Q: What does PBEsol give for In1 Pt4 Sb1 (C2/m)?
A: The shortest distance between two atoms is 2.662 Å.

Task: estimate the PBEsol result for Co1 Fe3 Ni1 Pd1 (Cm).
Answer: shortest distance between two atoms 2.456 Å

Q: What does r²SCAN give for As1 Ga1 In2 P2 (Cc)?
A: The shortest distance between two atoms is 2.369 Å.

Task: estimate the PBE result for TaNbAl6 (C2/m).
Answer: shortest distance between two atoms 2.723 Å

Task: estimate the PBE result for Ni3Ga2Sb2 (C2/m).
Answer: shortest distance between two atoms 2.408 Å

Q: What does PBEsol give for Nb2 P3 Ta1 (Cc)?
A: The shortest distance between two atoms is 2.514 Å.

Q: What does PBE give for Al6 Hf1 Nb1 (C2/m)?
A: The shortest distance between two atoms is 2.724 Å.

Task: estimate the PBEsol result for monoclinic hafnium oxide (P2_1/c).
Answer: shortest distance between two atoms 2.033 Å

Q: What does PBEsol give for C1 Ge7 (Cm)?
A: The shortest distance between two atoms is 1.997 Å.

Q: What does r²SCAN give for baddeleyite-type titanium dioxide?
A: The shortest distance between two atoms is 1.877 Å.

Q: What does PBEsol give for GaAlN2 (Cm)?
A: The shortest distance between two atoms is 1.888 Å.

Task: estimate the PBE result for Co1 Ge1 Ir1 Si1 (P2_1).
Answer: shortest distance between two atoms 2.317 Å

Q: What does PBEsol give for Ge2BiSbTe5 (Cm)?
A: The shortest distance between two atoms is 2.745 Å.

Task: estimate the PBEsol result for NbAs2 (niobium diarsenide) (C2/m).
Answer: shortest distance between two atoms 2.453 Å

Q: What does r²SCAN give for the (100) surface of Ga2SeS (Pmn21) (9.3 Å film) (remark: doubtful)?
A: The shortest distance between two atoms is 2.171 Å.

Q: What does PBEsol give for Ge1 O4 Si1 (P2_1)?
A: The shortest distance between two atoms is 1.617 Å.

Task: estimate the PBEsol result for Hf1 N2 O2 W1 (Pc).
Answer: shortest distance between two atoms 1.935 Å

Task: estimate the PBE result for Ba1 Cd1 F1 Sb1(100) surface (P4/nmm) (7.0 Å slab) (remark: doubtful).
Answer: shortest distance between two atoms 2.566 Å

Q: What does PBEsol give for β-iron tetraphosphide?
A: The shortest distance between two atoms is 2.167 Å.

Q: What does PBEsol give for C4 Pd1 Pt1 Rb4 (C2/m)?
A: The shortest distance between two atoms is 1.274 Å.

Q: What does PBEsol give for Al4 As1 Sb3 (Cm)?
A: The shortest distance between two atoms is 2.475 Å.

Q: What does PBEsol give for GaAlAs2 (Cm)?
A: The shortest distance between two atoms is 2.456 Å.

Task: estimate the r²SCAN result for the (101) surface of ZnGa2S4 (I-42m) (4.7 Å film) (remark: doubtful).
Answer: shortest distance between two atoms 2.126 Å

Task: estimate the PBE result for beta-Ga2O3 (C2/m).
Answer: shortest distance between two atoms 1.860 Å

Q: What does PBEsol give for LiAgCo2O4 (C2/m)?
A: The shortest distance between two atoms is 1.900 Å.

Task: estimate the PBEsol result for CoNiAl2 (P21).
Answer: shortest distance between two atoms 2.363 Å

Q: What does PBE give for Ga3 In2 P5 (Cm)?
A: The shortest distance between two atoms is 2.378 Å.

Task: estimate the PBE result for Hg2 S1 Se2 Zn1 (Cm).
Answer: shortest distance between two atoms 2.346 Å

Q: What does PBE give for Al6 Co1 (C2/m)?
A: The shortest distance between two atoms is 2.667 Å.

Q: What does PBEsol give for Ga4P2AsSb (Cm)?
A: The shortest distance between two atoms is 2.342 Å.

Task: estimate the PBE result for the (10-11) surface of B6P (R-3m) (9.5 Å film) (remark: doubtful).
Answer: shortest distance between two atoms 1.682 Å

Q: What does PBEsol give for Pt6 S1 Te5 (Cm)?
A: The shortest distance between two atoms is 2.342 Å.